First-principles data

[PBEsol] BaLaZn2Sn2 in P-3m1, No. 164: isotropic Poisson ratio (VRH) = 0.237, longitudinal sound velocity v_l (polycrystalline) = 3.833 km/s, aggregate shear-wave velocity V_S = 2.250 km/s, Debye temperature from elastic constants = 245.0 K
[PBEsol] IrCu3 in Pmmm, No. 47: isotropic Poisson ratio (VRH) = 0.362, longitudinal sound velocity v_l (polycrystalline) = 4.743 km/s, aggregate shear-wave velocity V_S = 2.206 km/s, Debye temperature from elastic constants = 321.4 K
[r2SCAN] Mg2Sc6N in Fm-3m: isotropic Poisson ratio (VRH) = 0.211, longitudinal sound velocity v_l (polycrystalline) = 6.660 km/s, aggregate shear-wave velocity V_S = 4.030 km/s, Debye temperature from elastic constants = 478.9 K
[HSE06] YNbO4 in F-43m, No. 216: isotropic Poisson ratio (VRH) = 0.431, longitudinal sound velocity v_l (polycrystalline) = 6.206 km/s, aggregate shear-wave velocity V_S = 2.167 km/s, Debye temperature from elastic constants = 231.6 K
[PBEsol] SrSnF6 in Fm-3m, No. 225: isotropic Poisson ratio (VRH) = 0.333
[vdW-DF2] ordered Sn0.125Si0.875C in F-43m, No. 216: isotropic Poisson ratio (VRH) = 0.146, Vickers hardness (empirical model) = 24.39 GPa, longitudinal sound velocity v_l (polycrystalline) = 10.28 km/s, aggregate shear-wave velocity V_S = 6.622 km/s, Debye temperature from elastic constants = 956.4 K
[PBEsol] LiMgHgP in F-43m, No. 216: isotropic Poisson ratio (VRH) = 0.334, longitudinal sound velocity v_l (polycrystalline) = 3.719 km/s, aggregate shear-wave velocity V_S = 1.857 km/s, Debye temperature from elastic constants = 237.9 K
[PBEsol] perovskite LiNiH3: isotropic Poisson ratio (VRH) = 0.244, longitudinal sound velocity v_l (polycrystalline) = 7.240 km/s, aggregate shear-wave velocity V_S = 4.211 km/s, Debye temperature from elastic constants = 741.0 K
[PBEsol] KCaCoH6 in F-43m, No. 216: isotropic Poisson ratio (VRH) = 0.279, longitudinal sound velocity v_l (polycrystalline) = 5.279 km/s, aggregate shear-wave velocity V_S = 2.922 km/s, Debye temperature from elastic constants = 440.8 K
[PBEsol] ZrZnAg2 in I-4m2, No. 119: isotropic Poisson ratio (VRH) = 0.369, longitudinal sound velocity v_l (polycrystalline) = 4.361 km/s, aggregate shear-wave velocity V_S = 1.987 km/s, Debye temperature from elastic constants = 259.3 K
[PBEsol] TaMoRuPt in Pmmm: isotropic Poisson ratio (VRH) = 0.295, longitudinal sound velocity v_l (polycrystalline) = 5.482 km/s, aggregate shear-wave velocity V_S = 2.956 km/s, Debye temperature from elastic constants = 397.5 K
[r2SCAN] GeAs2 in Pa-3, No. 205: isotropic Poisson ratio (VRH) = 0.268, longitudinal sound velocity v_l (polycrystalline) = 4.446 km/s, aggregate shear-wave velocity V_S = 2.504 km/s, Debye temperature from elastic constants = 301.9 K
[BEEF-vdW] ZrPt4Sn in F-43m, No. 216: isotropic Poisson ratio (VRH) = 0.360, longitudinal sound velocity v_l (polycrystalline) = 3.995 km/s, aggregate shear-wave velocity V_S = 1.869 km/s, Debye temperature from elastic constants = 238.0 K
[PBEsol] MnIrRhSn in Pmmm (remark: not the ground state): isotropic Poisson ratio (VRH) = 0.329, longitudinal sound velocity v_l (polycrystalline) = 4.925 km/s, aggregate shear-wave velocity V_S = 2.488 km/s, Debye temperature from elastic constants = 336.3 K
[PBEsol] KSrBi in F-43m, No. 216: isotropic Poisson ratio (VRH) = 0.279, longitudinal sound velocity v_l (polycrystalline) = 2.849 km/s, aggregate shear-wave velocity V_S = 1.578 km/s, Debye temperature from elastic constants = 148.7 K
[PBEsol] MgMnO2 in P4/mmm, No. 123 (remark: not the ground state): isotropic Poisson ratio (VRH) = 0.263, longitudinal sound velocity v_l (polycrystalline) = 6.983 km/s, aggregate shear-wave velocity V_S = 3.961 km/s, Debye temperature from elastic constants = 611.3 K
[PBEsol] HfNH in F-43m, No. 216: isotropic Poisson ratio (VRH) = 0.284, longitudinal sound velocity v_l (polycrystalline) = 5.824 km/s, aggregate shear-wave velocity V_S = 3.198 km/s, Debye temperature from elastic constants = 493.8 K
[PBEsol] MgHfIr2 in Fm-3m: isotropic Poisson ratio (VRH) = 0.285, longitudinal sound velocity v_l (polycrystalline) = 4.714 km/s, aggregate shear-wave velocity V_S = 2.586 km/s, Debye temperature from elastic constants = 342.4 K
[HSEsol] Cs2AuCl in Fm-3m, No. 225: isotropic Poisson ratio (VRH) = 0.252, longitudinal sound velocity v_l (polycrystalline) = 2.177 km/s, aggregate shear-wave velocity V_S = 1.254 km/s, Debye temperature from elastic constants = 125.4 K
[BLYP] BNbO4 in F-43m, No. 216: isotropic Poisson ratio (VRH) = 0.370, longitudinal sound velocity v_l (polycrystalline) = 8.292 km/s, aggregate shear-wave velocity V_S = 3.765 km/s, Debye temperature from elastic constants = 474.3 K
[PBEsol] ordered Sr0.5Ba0.5Al in Amm2, No. 38: isotropic Poisson ratio (VRH) = 0.323, longitudinal sound velocity v_l (polycrystalline) = 3.469 km/s, aggregate shear-wave velocity V_S = 1.773 km/s, Debye temperature from elastic constants = 181.6 K
[PBEsol] ZnCuSb2 in Amm2: isotropic Poisson ratio (VRH) = 0.304, longitudinal sound velocity v_l (polycrystalline) = 3.462 km/s, aggregate shear-wave velocity V_S = 1.836 km/s, Debye temperature from elastic constants = 220.5 K
[PBEsol] filled beta-cristobalite-type CsTaN2 in Fd-3m, No. 227: isotropic Poisson ratio (VRH) = 0.364, longitudinal sound velocity v_l (polycrystalline) = 4.828 km/s, aggregate shear-wave velocity V_S = 2.235 km/s, Debye temperature from elastic constants = 268.4 K
[PBEsol] rhombohedral AlF3 (remark: doubtful: two programs disagree under PBEsol): isotropic Poisson ratio (VRH) = -0.007
[PBEsol] NbV3C4 in Pm-3m, No. 221: isotropic Poisson ratio (VRH) = 0.216, longitudinal sound velocity v_l (polycrystalline) = 9.763 km/s, aggregate shear-wave velocity V_S = 5.875 km/s, Debye temperature from elastic constants = 916.5 K
[vdW-DF3-opt1] Cu7Te in Fm-3m, No. 225: isotropic Poisson ratio (VRH) = 0.403, longitudinal sound velocity v_l (polycrystalline) = 4.341 km/s, aggregate shear-wave velocity V_S = 1.750 km/s, Debye temperature from elastic constants = 250.6 K
[PBEsol] HfZrCo4 in F-43m: isotropic Poisson ratio (VRH) = 0.291, longitudinal sound velocity v_l (polycrystalline) = 5.723 km/s, aggregate shear-wave velocity V_S = 3.106 km/s, Debye temperature from elastic constants = 438.5 K
[r2SCAN] Zr4BN3 in Pm-3m: isotropic Poisson ratio (VRH) = 0.224, longitudinal sound velocity v_l (polycrystalline) = 8.076 km/s, aggregate shear-wave velocity V_S = 4.819 km/s, Debye temperature from elastic constants = 681.9 K
[r2SCAN] ordered AgAlSe1.5S0.5 in C2, No. 5 (remark: doubtful: two programs disagree under PBEsol): isotropic Poisson ratio (VRH) = 0.357, longitudinal sound velocity v_l (polycrystalline) = 4.150 km/s
[PBEsol] MgZr3As in Pm-3m, No. 221: isotropic Poisson ratio (VRH) = 0.306, longitudinal sound velocity v_l (polycrystalline) = 5.430 km/s, aggregate shear-wave velocity V_S = 2.870 km/s, Debye temperature from elastic constants = 327.2 K
[HSE06] Ir2CuTa in Fm-3m, No. 225: isotropic Poisson ratio (VRH) = 0.339
[PBEsol] BaSrSn in F-43m: isotropic Poisson ratio (VRH) = 0.289, longitudinal sound velocity v_l (polycrystalline) = 3.063 km/s, aggregate shear-wave velocity V_S = 1.669 km/s, Debye temperature from elastic constants = 156.3 K